Simulation summary

Compound & Space group & System & Theory & Remark & Result \\
\hline
TiV$_{3}$O$_{8}$ & P1 & Ta substituting for vanadium (Ta$_{\mathrm{V}}$) (site 1 of 3), site fraction 1/9 & DFT-r2SCAN & - & density of states within about 0.4 eV of the Fermi level 0.203 states/eV per atom; spin polarisation near the Fermi level 99.86 %; net spin moment of the cell 9 μB; largest spin moment on one atom 1.134 μB \\
Mg$_{2}$Co$_{2}$Ge & P4/mbm & In substituting for Ge (InGe), 25% In doping & r²SCAN+rVV10 & doubtful: the run may have ended in a false, metastable or unconverged electronic or spin state & density of states within about 0.4 eV of the Fermi level 0.607 states/eV per atom; spin polarisation near the Fermi level -23.78 %; net spin moment of the cell 6.971 μB; largest spin moment on one atom 1.098 μB \\
Mg$_{2}$WRh$_{3}$ & P4/mmm & neutral Mg vacancy (VMg), supercell of 24 atoms & DFT-r2SCAN & - & density of states within about 0.4 eV of the Fermi level 0.672 states/eV per atom \\
Sc4ZrAg3 & P4/mmm & - & r²SCAN+SOC & - & density of states within about 0.4 eV of the Fermi level 1.000 states/eV per atom \\